Computed values

r²SCAN gives Ag2InBSe4 in I-4 a ρ of 5.82 g/cc, an E_compound − E_competing phases of 33 meV per atom and an atomization energy per atom of 3.38 eV/atom.
r²SCAN gives Np3Ni8Zn in R3m a ρ of 12.11 g/cc, an E_compound − E_competing phases of 3 meV per atom, an atomization energy per atom of 4.60 eV/atom and an electronic density of states at the Fermi level N(EF) of 0.85 per eV per atom.
r²SCAN predicts that Y3Rh3Ga8 in Immm has a ρ of 7.54 g/cc, an E_compound − E_competing phases of 43 meV per atom, an atomization energy per atom of 4.45 eV/atom and an electronic density of states at the Fermi level N(EF) of 0.51 per eV per atom.
GGA-PBEsol gives β-YAl3 in R-3m a ρ of 3.71 g/cc, an E_compound − E_competing phases of -27 meV per atom and an electronic density of states at the Fermi level N(EF) of 0.31 per eV per atom. In experiments on YAl3 (phase not stated), the density is 3.613 g/cm³ (X-ray density).